Formula	Space group	Functional	Calculated bandgap energy [eV]
Pb2O3 (dilead trioxide)	P21/c, no. 14	HSE06 hybrid DFT	2.07
CoPt2	Cmcm, no. 63	r2SCAN meta-GGA	0.00